DFT results

We ran r²SCAN on a neutral As vacancy (site 4 of 5) in In4GaAs5 (space group Cm) (30-atom cell) and found that its average outward displacement of the defect's nearest neighbors is -0.302 Å and its maximum displacement of a host atom from its unrelaxed position is 0.547 Å.
When the NbWMo (010) surface (space group Fmm2, no. 42) (11.3 Å thick film) is calculated with r²SCAN, the γ$_{surf}$ is 2.96 J/m2.